First-principles data

Q: What does r²SCAN+rVV10 give for the reaction Si2H6(g) + H* → Si2H5* + H2(g) (exchange with a surface group; the molecule's Si atom gives one of its own H atoms to the leaving group, and takes the surface's) at a surface Ge atom on Ge(001) surface with a 2×1 surface unit cell and H termination (2.56 nm² surface cell)?
A: The zero-point correction to the activation barrier (from the adsorbed state) is -0.11 eV, the zero-point correction to the transition-state energy (relative to the separated reactants) is -0.08 eV, the zero-point correction to the adsorption energy before reaction is 0.04 eV and the zero-point correction to the reaction energy (from the separated reactants to the separated products) is -0.10 eV.

Q: What does r²SCAN+rVV10 give for the reaction H2O(g) → OH* + H* (dissociative adsorption) at the two atoms of one dimer (bare Si and bare Si) on 3C-SiC(001)-2×1 with the rest of the surface covered by H (1.52 nm² surface cell)?
A: The zero-point correction to the activation barrier (from the adsorbed state) is -0.15 eV, the zero-point correction to the transition-state energy (relative to the separated reactants) is -0.03 eV, the zero-point correction to the adsorption energy before reaction is 0.12 eV and the zero-point correction to the reaction energy (from the separated reactants to the product) is 0.07 eV.

Task: estimate the r²SCAN+rVV10 result for the etch step (*Si)2(*SiF)SiF → the surface without it + SiF2(g) (SiF2 leaving, with its neighbour's F; doped with P; P in place of a subsurface Si, two bonds from the site) on (2×1)-reconstructed Si(100) surface with each dimer atom capped by a single F (1.18 nm² surface cell) (remark: a state is metallic, and so sensitive to the k-mesh; the saddle may be that of another motion).
Answer: zero-point correction to the activation barrier -0.12 eV